DFT results

Crystal	Symmetry	Functional	Remark	Elastic Debye temperature [K]
Ga4Si2SeS	I-4	r2SCAN	-	362.2
AlGa2BAs4	Cm	PET-OMat-S (machine-learned potential)	-	379.5
PdLiKCl6	P312	PBEsol	-	181.2
In2SbP	P-4m2	r2SCAN	-	239.3
Ga5AgCa2	Cmcm	r2SCAN	-	303.9
CoRhMo2	Pmmm	PBEsol	-	490.4
PtLaGe2	Cmcm	HSE06	-	282.6
manganese aluminate spinel	-	r2SCAN	not the ground state	700.1
Ga3Pt2Mg4	C2/m	PBEsol	-	300.2
SnY	P2_1/m	PBEsol	-	266.1
MgK2GeS4	C2	PBEsol	-	235.2
Sc2IrNiPt2	C2/m	r2SCAN	-	341.4
GaIn2Sc2N5	Immm	PBEsol	-	613.1
In3P2As	P6_3mc	PBEsol	-	271.5
TiNb2Si6	C222	PET-OMat-S (machine-learned potential)	-	646.4
Pt4NiSc	Cmmm	MACE-MPA-0 (machine-learned potential)	-	258.2
YCaO2Cl	C2/m	PBEsol	-	274.5
W2MoV8Hf	P3m1	PET-OMat-S (machine-learned potential)	-	351.6
Cu2HgSiTe4	Pmn21	PET-MAD-S 1.6+D3(BJ) (machine-learned potential)	-	201.8
ZrHf2N2O3	Amm2	MACE-MPA-0+D3(BJ) (machine-learned potential)	-	442.7
NiCo5PdPt5	Cm	PET-OMat-S (machine-learned potential)	-	352.8
W2NbTa	P4/mmm	PBEsol	-	296.2
In5P2Sb3	Immm	PBEsol	-	199.2
NiBaGe	Cmce	PBEsol	-	213.3
In6Au2Pd	Immm	PBEsol	-	205.2
BiSnCsI5Br	Cc	PET-OMAD-S+D3(BJ) (machine-learned potential)	-	95.29
Ni5Pd2Fe2	C2/m	EAM (force field)	-	342.4
SnAl2Sr2BaO9	P-3m1	MACE-MPA-0 (machine-learned potential)	-	512.0
Al2Ni3Ru2Si3	Amm2	r2SCAN	-	500.4
AlGa4As5	Imm2	MACE-MPA-0 (machine-learned potential)	-	307.2
HgIn2PbBr4	C2/m	LDA	doubtful: it relaxed to a cell whose proportions differ from the given one's by over 8%	131.1
TiNb2Mo3	Amm2	PBEsol	-	360.2